Calculated properties

Crystal & Symmetry & System & Functional & Remark & Result \\
\hline
Hf2ZrW2N5 & Imm2 & - & DFT-LDA & - & average volume per atom 10.7 Å3/atom \\
ordered WS$_{1.75}$Se$_{0.25}$ & P3m1, no. 156 & V$_{S}^{0}$ center (site 1 of 7), 48-atom host supercell, chemical potentials taken from the elemental phases & DFT-LDA & doubtful: it includes the strain energy of another functional's geometry & formation energy E$_f$ 3.64 eV \\